DFT results

Crystal; Space group; Method; Cell volume per atom [Å3/atom]
ZnPd2Ca6; #189; DFT (PBEsol); 27.1
PbNiY4Sb3; #71; r2SCAN meta-GGA; 27.4
Ba7K4Te8; #12; r²SCAN+rVV10; 49.8
CoCr3O6; R-3; r²SCAN+U; 9.4